[r2SCAN+rVV10] clean CoSi2(111) surface with Si–Co–Si trilayer termination, surface Si atom (bonded to 3 Co, and to C of the adsorbate; 0.2 Å above the adsorbate-free surface's top heavy atom) beside intact adsorbed CF, θ = 0.91 nm⁻² (remark: at best metastable, as a reacted form is lower; a bond of the surface opens): d_min(Si–Co) = 2.34 Å, Si-Co bond length (max) = 2.38 Å, substrate–adsorbate bond distance d(Si–C) = 2.01 Å